Computed values

trigonal MgCl$_2$ (0001)/rhombohedral Al$_2$O$_3$ (0001) heterojunction by r2SCAN+rVV10 with HSE06 band edges => valence band step from Al$_2$O$_3$ to MgCl$_2$ -1.92 eV, conduction band step from Al$_2$O$_3$ to MgCl$_2$ -3.12 eV